Calculated properties

Calculations on tetragonal Zr$_{2}$Ag$_{3}$ (P4/nmm) with r2SCAN+D3(BJ)-ATM yield an E$_{f}$ of -0.08 eV atom⁻¹.

Calculations on MoInO4 (I41md) with DFT (r2SCAN) yield a calculated bandgap of 0.00 eV.

Calculations on the Rh$_\text{Si}$ defect (4-fold site) in γ-silicon nitride (Fd-3m) (4.17% Rh) with DD-RSH-CAM (remark: doubtful) yield a calculated widest DOS gap near the Fermi level E$_{F}$ of 1.961 eV and a calculated occupied-unoccupied gap of 1.961 eV. Experiment gives undoped Si3N4 (c (cubic), Fd-3m) a band gap of 4.8 eV.

With DFT (PBEsol), we obtain for triclinic Cu$_{10}$Sn$_{5}$Te$_{13}$I$_{2}$ (P1) (far pair) a binding energy E$_{b}$ of the defect pair (negative for attraction) of -0.054 eV.